Calculated properties

Within DFT-PBE, cubic ScSrLi₃Te₄ (space group #215) is found to have an enthalpy of formation of -1.0 eV per atom.

orthorhombic Ni₄Dy₃P₄ (space group #47) was studied in DFT-PBE, where its enthalpy of formation equals -1.1 eV per atom.

Within r2SCAN+rVV10, monoclinic AlWZr₂N₄ (space group #8) (remark: doubtful: it includes the strain energy of another functional's geometry) is found to have an enthalpy of formation of -1.2 eV per atom.

rhombohedral Ag₆YLu (space group #166) was studied in MACE-MPA-0 (machine-learned potential), where its enthalpy of formation equals -0.2 eV per atom.

Within PET-OMat-S (machine-learned potential), Zr5C2N3 (space group R-3m) is found to have an enthalpy of formation of -1.5 eV per atom.

Within PBE+D3(BJ), tetragonal SnCdO₂ (space group #99) is found to have an enthalpy of formation of -1.0 eV per atom.

Pt5Ge2Si3 (space group C2/m) was studied in DFT-PBE (remark: doubtful: it includes the strain energy of another functional's geometry), where its enthalpy of formation equals -0.3 eV per atom.

Within PET-OMAD-S (machine-learned potential), orthorhombic AlPbLiAs₂ (space group #47) is found to have an enthalpy of formation of 0.0 eV per atom.

Within DFT-PBEsol, rhombohedral HgMgS₂ (space group #160) is found to have an enthalpy of formation of -0.8 eV per atom.

Within DFT-PBEsol, trigonal MoNbCN (space group #156) is found to have an enthalpy of formation of -0.7 eV per atom.

Within DFT-PBEsol, monoclinic Pd₂Ni₂GeSi₃ (space group #6) is found to have an enthalpy of formation of -0.5 eV per atom.

SnGeSi14 (space group P-42m) was studied in DFT-PBEsol, where its enthalpy of formation equals 0.0 eV per atom.

Within DFT (r2SCAN), monoclinic InGaO₃ (space group #8) (remark: doubtful: it includes the strain energy of another functional's geometry) is found to have an enthalpy of formation of -1.9 eV per atom.

tetragonal Hf₂TaBa₃O₉ (space group #123) was studied in DFT-PBEsol (remark: doubtful: it includes the strain energy of another functional's geometry), where its enthalpy of formation equals -3.3 eV per atom.

Within DFT-PBEsol, zinc-blende SnC (space group F-43m) is found to have an enthalpy of formation of 0.8 eV per atom.

orthorhombic Ga₄CrLa (space group #51) was studied in DFT-PBE, where its enthalpy of formation equals -0.3 eV per atom.

monoclinic NbLuO₄ (space group #13) was studied in DFT-PBE (remark: doubtful: it includes the strain energy of another functional's geometry), where its enthalpy of formation equals -3.0 eV per atom.

Within PBE+D3(BJ), trigonal In₂PSb (space group #156) (P3m1 chemical order, 38% hetero-pairs) (remark: doubtful: it includes the strain energy of another functional's geometry) is found to have an enthalpy of formation of 0.0 eV per atom.

Within optB88-vdW, monoclinic Bi₄S₃Te₃ (space group #12) is found to have an enthalpy of formation of -0.3 eV per atom.

trigonal NiPtSi (space group #156) was studied in vdW-DF2 (remark: doubtful: it includes the strain energy of another functional's geometry), where its enthalpy of formation equals -0.3 eV per atom.

Within PW91, cubic SnTi₃ (space group #225) is found to have an enthalpy of formation of -0.2 eV per atom.

Within AM05, tetragonal Mg₂Ag₂CS (space group #99) is found to have an enthalpy of formation of 0.2 eV per atom.

SnWS2Se2 (space group P3m1) was studied in r2SCAN+D3(BJ), where its enthalpy of formation equals -0.4 eV per atom.

MnPdNiGe (space group F-43m) was studied in PET-OMat-S (machine-learned potential), where its enthalpy of formation equals -0.2 eV per atom.